DFT results

(2×2)-O/Ru(0001) (0.25 ML, hcp hollow), surface Ru atom (bonded to 9 Ru, and to N of the adsorbate; 1.1 Å below the adsorbate-free surface's top heavy atom) beside intact adsorbed pyridine, adsorbed at a surface density of 0.99 × 10¹⁴ per cm²; r2SCAN+rVV10; minimum bond distance r_min(Ru–Ru): 2.62 Å; max. Ru-Ru bond distance: 2.72 Å; r(Ru_surf–N_ads): 2.21 Å